Calculated properties

With ωB97M-V//ωB97X-D3(BJ), we obtain for the gas-phase dissociation Hf(NMe2)3(NEtMe)⁻ → Hf(NMe2)3 + NEtMe⁻ (remark: not checked against measurements; the ion is at best metastable) a D(0 K) of 2.88 eV.
Calculations on MgCl(NH2)⁻(g) → Mg(NH2)⁻(g) + Cl(g) with ωB97M-V//ωB97X-D3(BJ) (remark: not checked against measurements) yield a D(0 K) of 4.34 eV.
Calculations on WO(OH)2⁻(g) → W(OH)2⁻(g) + O(g) with ωB97M-V//ωB97X-D3(BJ) (remark: not checked against measurements) yield a D(0 K) of 7.83 eV.
Calculations on the gas-phase dissociation SiMe2(NHSiMe3)⁺ → SiMe(NHSiMe3) + CH3⁺ with ωB97M-V//ωB97X-D3(BJ) (remark: not checked against measurements) yield a D(0 K) of 6.48 eV.
With ωB97M-V//ωB97X-D3(BJ), we obtain for the gas-phase dissociation HfCl3(OtBu)⁻ → HfCl3⁻ + OtBu (remark: not checked against measurements) a D(0 K) of 4.80 eV.
Calculations on the gas-phase dissociation GeMe2Cl⁻ → GeMeCl + CH3⁻ with ωB97M-V//ωB97X-D3(BJ) (remark: not checked against measurements) yield a D(0 K) of 3.66 eV.
With ωB97M-V//ωB97X-D3(BJ), we obtain for the gas-phase dissociation SiH2(iPr)⁻ → SiH(iPr) + H⁻ (remark: not checked against measurements) a D(0 K) of 3.28 eV.
Calculations on the gas-phase dissociation AlMe2Br⁻ → AlMe2 + Br⁻ with ωB97M-V//ωB97X-D3(BJ) (remark: not checked against measurements) yield a D(0 K) of 1.67 eV.
With ωB97M-V//ωB97X-D3(BJ), we obtain for AsHBr2⁻(g) → AsHBr⁻(g) + Br(g) (remark: not checked against measurements) a D(0 K) of 2.80 eV.
With ωB97M-V//ωB97X-D3(BJ), we obtain for the gas-phase dissociation ZrCpBr3⁺ → ZrCpBr2 + Br⁺ (remark: not checked against measurements) a D(0 K) of 6.39 eV.
With ωB97M-V//ωB97X-D3(BJ), we obtain for the gas-phase reaction WCl4(OH)⁻ → WCl3(OH) + Cl⁻ (remark: not checked against measurements) a D(0 K) of 2.78 eV.
Calculations on the gas-phase dissociation HfCp2(OMe)⁻ → HfCp(OMe) + Cp⁻ with ωB97M-V//ωB97X-D3(BJ) (remark: not checked against measurements; spin-contaminated; more diffuse functions might bind the anion more; the ion is at best metastable) yield a D(0 K) of 2.49 eV.